First-principles data

BeHg₄Se₅ in I-4 was studied in DFT (r2SCAN), where its λ (r2SCAN, 0.05 holes/atom) equals 0.21, its ω_log (r2SCAN, 0.05 holes/atom) equals 7.7 meV, its superconducting critical temperature Tc at a hole doping of 0.05 per atom (anisotropic theory, r2SCAN) equals 0.0 K and its r2SCAN Tc for p-type doping of 0.05 holes per atom equals 0.0 K.
Ga4Sb3As in I-42m was studied in DFT (r2SCAN), where its λ (r2SCAN, 0.05 holes/atom) equals 0.23, its ω_log (r2SCAN, 0.05 holes/atom) equals 14.5 meV, its superconducting critical temperature Tc at a hole doping of 0.05 per atom (anisotropic theory, r2SCAN) equals 0.0 K and its r2SCAN Tc for p-type doping of 0.05 holes per atom equals 0.0 K.
In₂Sr₂Ba₃Se₆ in R-3m was studied in DFT (r2SCAN), where its λ (r2SCAN, 0.05 holes/atom) equals 0.93, its ω_log (r2SCAN, 0.05 holes/atom) equals 5.7 meV, its superconducting critical temperature Tc at a hole doping of 0.05 per atom (anisotropic theory, r2SCAN) equals 4.1 K and its r2SCAN Tc for p-type doping of 0.05 holes per atom equals 4.1 K.
In₂Cu₂Se₃S in C2 was studied in DFT (r2SCAN), where its λ (r2SCAN, 0.05 holes/atom) equals 0.12, its ω_log (r2SCAN, 0.05 holes/atom) equals 9.2 meV, its superconducting critical temperature Tc at a hole doping of 0.05 per atom (anisotropic theory, r2SCAN) equals 0.0 K and its r2SCAN Tc for p-type doping of 0.05 holes per atom equals 0.0 K.